DFT results

At the r2SCAN meta-GGA level, B on Al's site in rhombohedral LaAlO3 in R-3c (remark: this charge state isn't settled) shows a shortest B–O separation, defect charge +4 of 1.45 Å, an off-centre displacement of the B atom at charge +4 of 0.61 Å, a shortest B–O separation, defect charge +2 of 1.46 Å, an off-centre displacement of the B atom at charge +2 of 0.68 Å, a shortest B–O separation, defect charge +1 of 1.39 Å and an off-centre displacement of the B atom at charge +1 of 0.91 Å.
At the r2SCAN meta-GGA level, a B interstitial defect (Bᵢ) in ceria (CeO₂) shows a shortest B–O separation, defect charge +3 of 1.37 Å and a shortest B–O separation, defect charge +2 of 1.37 Å.